Zr2Ge, slab cut parallel to the (100) plane, with a thickness of about 10 Å by hybrid DFT (HSE06) → workfunction 3.67 eV
LaIr2Al2 (P4/nmm, #129), (100) surface plane, 6.4 Å slab by MS-B86bl → workfunction 3.88 eV
Co4PtNi8 (C2/m, #12), (100) surface plane, 11.7 Å slab by DFT (r2SCAN) → workfunction 4.42 eV
Ge2Te3 (R-3m, #166), (11-20) surface plane, 4.1 Å slab by WC → workfunction 4.99 eV
Co3Pt5 (P4/mmm, #123), (110) surface plane, 7.6 Å slab by BEEF-vdW → workfunction 5.40 eV
Nb2O3 (C2/c), (110) surface, 8.8 Å film by DFT (PBEsol) → workfunction 4.15 eV
CaScSe2, slab cut parallel to the (100) plane, film thickness ~8 Å, {110}-oriented with respect to the parent cubic axes by DFT (r2SCAN) → workfunction 2.70 eV
Pd3Au8 (C2/m, #12), (001) surface plane, 9.9 Å slab by HISS → workfunction 5.11 eV
NbMo4SSe9, 2D form by MGGAC (remark: doubtful) → workfunction 5.89 eV
MgZnBi, neutral Zn vacancy defect (Vac_Zn) in a sheet, 24-atom simulation cell by DFT (PBEsol) (remark: doubtful) → workfunction 4.18 eV
Fe2CoNi (R3m, #160), (11-20) surface plane, 6.2 Å slab by DFT (PBEsol) (remark: doubtful: the cells may differ in a second way, such as a distortion that only some of them made, so their differences needn't come from the stated change) → workfunction 4.32 eV
Nb8Mn (I4/mmm, #139), (100) surface plane, 19.3 Å slab by r2SCAN+rVV10 → workfunction 3.87 eV
V2MoAu (P4/nmm, #129), (001) surface plane, 12.3 Å slab by HSE03 → workfunction 4.90 eV
Ta5Mo2 (R-3m, #166), (0001) surface plane, 13.0 Å slab by r2SCAN+SOC → workfunction 3.65 eV
HfNbCSn (P-3m1, #164), (11-20) surface plane, 6.5 Å slab by hybrid DFT (HSE06) → workfunction 3.70 eV
NiBi4 (P4/nbm), (100) surface, 6.5 Å film by DFT (PBEsol) → workfunction 3.94 eV
Ba2AuSe (Pmmn, #59), (010) surface plane, 13.1 Å slab by HSEsol → workfunction 2.43 eV
MgPd3P (P21/m), (010) surface, 7.8 Å film by optB86b-vdW → workfunction 4.69 eV
PdFeOTe (P4/nmm), (100) surface, 5.8 Å film by LDA+SOC → workfunction 4.81 eV
Pd3AuSb8 (R-3, #148), (0001) surface plane, 7.5 Å slab by r2SCAN+SOC → workfunction 4.71 eV
TaNbWMo, (110) film, about 9 Å thick, with Co for the outermost Mo by DFT (PBEsol) → workfunction 4.46 eV
Pt2NiIn4 (R-3m, #166), (10-11) surface plane, 3.6 Å slab by DFT (r2SCAN) → workfunction 4.12 eV
TiNbGe (P-62m, #189), (10-10) surface plane, 5.9 Å slab by DFT (r2SCAN) → workfunction 3.98 eV
GeSiC (I-4m2), (100) surface, 6.6 Å film by DFT (PBEsol) → workfunction 4.56 eV
Ir2CoGe4, slab cut parallel to the (110) plane, thickness: approx. 10 Å, indexing: ordered cell, substitution: Al for outermost Ge by SG4 → workfunction 4.40 eV
TiMo (Pmmn), (001) surface, 8.9 Å film by DFT (PBEsol) → workfunction 4.57 eV
MnIr3Al2 (P-3m1, #164), (10-10) surface plane, 7.3 Å slab by DFT (PBEsol) → workfunction 4.80 eV
NbPdGa (I4mm, #107), (110) surface plane, 12.3 Å slab by TM → workfunction 4.30 eV
NbRh8 (I4/mmm), (100) surface, 8.1 Å film by DFT (PBEsol) → workfunction 4.56 eV
Nb4VRu (P4/mmm), (110) surface, 11.2 Å film by hybrid DFT (HSE06) → workfunction 4.37 eV
Y3AuAl3Ge2 (P-62m, #189), (10-10) surface plane, 18.1 Å slab by DFT (r2SCAN) → workfunction 2.86 eV
Co2NiCu (P3m1, #156), (11-20) surface plane, 7.4 Å slab by vdW-DF-C09 → workfunction 4.16 eV